{"formula": "Hf1 Ir1 Pd2", "sg": "P4/mmm, no. 123", "xc": "r2SCAN", "average Bader charge of Hf [e]": 1.86, "average Bader charge of Ir [e]": -0.90, "average Bader charge of Pd [e]": -0.48}
{"formula": "Bi4 F2 O5", "sg": "P-1, no. 2", "xc": "r2SCAN", "mean Bader basin volume V_Bader of Bi [Å3]": 21.6, "mean Bader basin volume V_Bader of O [Å3]": 15.4, "mean Bader basin volume V_Bader of F [Å3]": 15.3}
{"formula": "Cu3 Zn9 Zr1", "sg": "C2/m, no. 12", "xc": "r2SCAN", "dNN(Cu–Cu) [Å]": 2.44, "dNN(Cu–Zn) [Å]": 2.44, "dNN(Zr–Zn) [Å]": 2.98}
{"formula": "Bi3 Cs3 In2", "sg": "Cmcm, no. 63", "xc": "r²SCAN+rVV10", "EFG tensor eigenvalue Vzz for In [×10²¹ V/m²]": 3.12, "EFG asymmetry parameter η at the In site": 0.43, "magnitude of the In quadrupole coupling constant [MHz]": 58.2, "highest In NQR frequency [MHz]": 9.55}
{"formula": "Am1 O6 Ra2 Sb1", "sg": "R-3m, no. 166", "xc": "r2SCAN", "Sb 5p orbital occupancy per atom": 1.1, "centroid of the occupied Sb 5p PDOS (E_VBM = 0) [eV]": -6.17, "O 2p orbital occupancy per atom": 5.1, "centroid of the occupied O 2p PDOS (E_VBM = 0) [eV]": -3.89}
{"formula": "FeRuSb6", "sg": "C2/m", "xc": "r²SCAN+rVV10", "formation energy from the elements [eV/atom]": -0.07}
{"formula": "C2 S1 Y4 Zn1", "sg": "P-6m2, no. 187", "xc": "r2SCAN", "mean atomic volume [Å³/atom]": 20.2}
{"formula": "Ge2 Pd1 Pt1", "sg": "Pmn21, no. 31", "xc": "r2SCAN", "ħω_p [eV]": 4.67, "√⟨v_F²⟩ [×10⁵ m/s]": 7.36, "product of resistivity and mean free path [×10⁻¹⁶ Ω m²]": 17.3, "ωp,min [eV]": 4.45, "maximum plasma frequency [eV]": 4.91, "product of bulk resistivity and mean free path (ρ0λ) along the optimal axis [×10⁻¹⁶ Ω m²]": 16.1}
{"formula": "RbCeTeCl2", "sg": "Cmcm", "xc": "r²SCAN+rVV10", "convex hull distance ΔE_hull [meV per atom]": 67, "cohesive energy (E_coh) [eV/atom]": 4.26, "crystal density [g/cm^3]": 3.97, "spin-orbit-corrected formation energy per atom [eV/atom]": -2.194}
{"formula": "ordered SnTe0.5S0.5", "sg": "Pmc21, no. 26", "xc": "r²SCAN+rVV10", "formation energy from the elements [eV/atom]": -0.36}
{"formula": "Ba1 Ni1 O8 Ru2", "sg": "C2/m, no. 12", "xc": "r²SCAN+U", "mean Bader basin volume V_Bader of Ba [Å3]": 25.4, "mean Bader basin volume V_Bader of Ni [Å3]": 8.4, "mean Bader basin volume V_Bader of Ru [Å3]": 12.5, "mean Bader basin volume V_Bader of O [Å3]": 15.5}
{"formula": "C1 Nd1 Rh3", "sg": "Pm-3m, no. 221", "xc": "r2SCAN", "unscreened Drude ħω_p [eV]": 2.64, "first (lowest) plasmon energy [eV]": 7.38, "αs (opaque sample) [%]": 49, "T_vis of a 10 nm film [%]": 16, "average imaginary part of the interband relative permittivity (800–2500 nm)": 22}
{"formula": "Ba1 Fe1 H8 Mn2", "sg": "P-3, no. 147", "xc": "r2SCAN", "formation energy from the elements [eV/atom]": -0.30}
{"formula": "C7H2BrCl2N", "sg": "P21/c, no. 14", "xc": "r²SCAN+rVV10", "C 2p orbital occupancy per atom": 2.6, "centroid of the occupied C 2p PDOS (E_VBM = 0) [eV]": -4.87, "H 1s orbital occupancy per atom": 0.7, "centroid of the occupied H 1s PDOS (E_VBM = 0) [eV]": -5.69, "N 2p orbital occupancy per atom": 3.5, "centroid of the occupied N 2p PDOS (E_VBM = 0) [eV]": -2.85}
{"formula": "C12H12N2S2", "sg": "P21, no. 4", "xc": "r²SCAN+rVV10", "mean Bader basin volume V_Bader of C [Å3]": 10.6, "mean Bader basin volume V_Bader of H [Å3]": 6.3, "mean Bader basin volume V_Bader of N [Å3]": 15.8, "mean Bader basin volume V_Bader of S [Å3]": 24.6}
{"formula": "KFeMo2O8", "sg": "C2/c", "xc": "r²SCAN+U", "spacing between the uppermost valence band and the next one of like spin [eV]": 0.00}